Task: estimate the r2SCAN+rVV10 result for InMe3 adsorbed on dried amorphous SiO2, with strained, exposed Si and 1.4 free OH per nm² (coverage 0.69 per nm², intact) (remark: one small patch, and a learned potential made the glass; the surface is metastable, as it has a lower form; at best metastable, as a reacted form is lower in r2SCAN+rVV10).
Answer: shortest In-O bond length between adsorbate and surface 2.58 Å and largest-magnitude change in In-C bond length on adsorption (signed) 0.025 Å